Task: estimate the r2SCAN+rVV10 result for potassium tetrachloroplumbate(II) (K2PbCl4) (Pbam).
Answer: number of 3p electrons per potassium atom in filled states 6.0, band center ε_3p − E_VBM of occupied K states -11.90 eV, number of 6s electrons per lead atom in filled states 2.0, band center ε_6s − E_VBM of occupied Pb states -5.93 eV, number of 6p electrons per lead atom in filled states 1.2 and number of 3p electrons per chlorine atom in filled states 5.6

Q: What does r2SCAN+rVV10 give for SnPuBr5 (P2_1/m)?
A: The number of 6d electrons per plutonium atom in filled states is 1.9, the number of 5f electrons per plutonium atom in filled states is 5.3, the band center ε_5f − E_VBM of occupied Pu states is -0.69 eV, the number of 5s electrons per tin atom in filled states is 2.0, the band center ε_5s − E_VBM of occupied Sn states is -5.28 eV and the number of 5p electrons per tin atom in filled states is 1.4.

Q: What does r2SCAN give for half-Heusler PtMnSb?
A: The number of 5p electrons per antimony atom in filled states is 3.7 and the DOS-weighted average of E − E_F over occupied Sb 5p states is -3.93 eV.

Task: estimate the r2SCAN+U result for CeKO2 (R-3m).
Answer: number of 3p electrons per potassium atom in filled states 5.9, band center ε_3p − E_VBM of occupied K states -15.28 eV, number of 5d electrons per cerium atom in filled states 1.2, band center ε_5d − E_VBM of occupied Ce states -4.39 eV, number of 4f electrons per cerium atom in filled states 1.2 and band center ε_4f − E_VBM of occupied Ce states -0.49 eV